{"formula": "Al2CaSr2Ge2", "sg": "Immm", "xc": "r²SCAN", "unscreened plasma energy of free electrons [eV]": 2.35, "least unscreened plasma energy over polarisations [eV]": 0.77, "lowest plasmon [eV]": 12.20, "interband onset [eV]": 0.50, "sunlight absorbed by an opaque piece [%]": 58, "daylight through a 10 nm film [%]": 26}